Calculated properties

We ran LDA on an ordered In0.5Ga0.5As(11-20) slab (P3m1) (8.4 Å thick layer) and found that its ionization energy is 5.21 eV.
When the (110) surface of zinc-blende CdS (F-43m) (8.4 Å film) is calculated with HSE06@PBE, the ionization energy is 6.67 eV. Experimentally, CdS (phase not stated) has an ionisation energy of 6.7 eV (single crystal, (110) face, 1x1 surface).
We ran GGA-PBEsol on an AlN(001) slab (Fm-3m) (12.2 Å thick layer) and found that its ionization energy is 4.82 eV. In experiments on AlN (P63mc), the ionisation energy is 9.5 eV (air-exposed epitaxial film, unchanged after sputter and anneal, synchrotron ARUPS).
When the (11-20) surface of AlBP2 (P3m1) (3.5 Å film) is calculated with GGA-PBE, the ionization energy is 5.55 eV.
When a (11-20) surface slab of InGaAlAs3 (thickness ≈ 8 Å, indices referred to the ordered cell, N substituted for the outermost As) is calculated with PBE+D3, the ionization energy is 5.04 eV.
We ran r²SCAN on a SiO2(110) slab (C2221) (4.4 Å thick layer) and found that its ionization energy is 8.77 eV. In experiments on SiO2 (amorphous), the ionisation energy is 9.4 eV.
We ran LDA on a nanosheet of Bi2Sb4Te9 (C2/m) (thickness 1 layer) and found that its ionization energy is 5.05 eV.
We ran GGA-PBE on a NiAs2O6(11-20) slab (P-31m) (4.9 Å thick layer) and found that its ionization energy is 7.12 eV.
We ran PBE0@PBE on a (11-20) surface slab of ordered AlP0.25As0.5Sb0.25 (thickness ≈ 8 Å, indices referred to the ordered cell) and found that its ionization energy is 5.86 eV.
We ran SCAN on an alpha-cristobalite GeO2(001) slab (5.5 Å thick layer) and found that its ionization energy is 8.50 eV.
When a sheet of In2SeS (P63mc) (1 layer) is calculated with LDA (remark: doubtful), the ionization energy is 6.45 eV.
We ran r²SCAN on a GeSc2SeTe3(010) slab (Imm2) (8.7 Å thick layer) and found that its ionization energy is 4.51 eV.
We ran HSE06@PBE on a nanosheet of 2H-CdI2 (2-layer) and found that its ionization energy is 6.83 eV.
We ran HSE03 on a Be3CdS3Se(11-20) slab (R3m) (5.4 Å thick layer) and found that its ionization energy is 6.30 eV.
We ran HSE on a Li2MgZrO4(100) slab (I-4m2) (10.5 Å thick layer) and found that its ionization energy is 6.17 eV.
We ran GGA-PBE on a Ga2AlAsSb2(11-20) slab (P3m1) (4.3 Å thick layer) and found that its ionization energy is 5.08 eV.
We ran PBE+D3(BJ) on a neutral vacant Se site (site 3 of 3) in a sheet of ordered As2S1.5Se1.5 (30-atom simulation cell) (remark: doubtful) and found that its ionization energy is 5.22 eV.
We ran GGA-PBEsol on a nanosheet of In5GaTe6 and found that its ionization energy is 5.43 eV.
When a Ga3AsSb2(100) slab (I-4m2) (6.3 Å thick layer) is calculated with r²SCAN, the ionization energy is 4.82 eV.
We ran LDA on the (11-20) surface of Ge4Si3C (P3m1) (9.4 Å film) and found that its ionization energy is 4.79 eV.
When the (110) surface of AgTaS3 (Cmcm) (13.2 Å film) is calculated with GGA-PBE, the ionization energy is 5.55 eV.
When a beta-Si3N4(0001) slab (7.3 Å thick layer) is calculated with HSE06@PBE, the ionization energy is 6.67 eV.
We ran PBEsol+D3 on a rutile-type ZnF2(110) slab (10.2 Å thick layer) and found that its ionization energy is 7.95 eV.
When a TiWO5(100) slab (Pmn21) (9.4 Å thick layer) is calculated with GGA-PBEsol, the ionization energy is 6.52 eV.
When the (110) surface of zinc-blende AlAs (F-43m) (6.1 Å film) is calculated with PBE+D3(BJ), the ionization energy is 5.29 eV. Measurements on AlAs (F-43m) find an ionisation energy of 6 eV.
When the (010) surface of KYC4 (C2/m) (7.7 Å film) is calculated with GGA-PBE, the ionization energy is 5.71 eV.
When the (11-20) surface of Na3YCl6 (R-3) (10.5 Å film) is calculated with GGA-PBE, the ionization energy is 6.94 eV.
When a (001) surface slab of KF (t ≈ 14 Å, outermost K atoms replaced with Ag) is calculated with GGA-PBE, the ionization energy is 6.15 eV.
We ran HSE06@PBE on a rutile SnO2(100) slab (7.2 Å thick layer) and found that its ionization energy is 9.17 eV. When SnO2 (P42/mnm) is measured, the ionisation energy is 7.9 eV (valence band maximum relative to vacuum).
We ran GGA-PBEsol on the (110) surface of ThSiO4 (I41/amd) (10.1 Å film) and found that its ionization energy is 7.06 eV.
When the (11-20) surface of Al2PAs (R3m) (5.9 Å film) is calculated with PBE+D3, the ionization energy is 5.36 eV.
When an ordered AlP0.8As0.2(100) slab (I-4) (8.8 Å thick layer) is calculated with LDA, the ionization energy is 5.21 eV.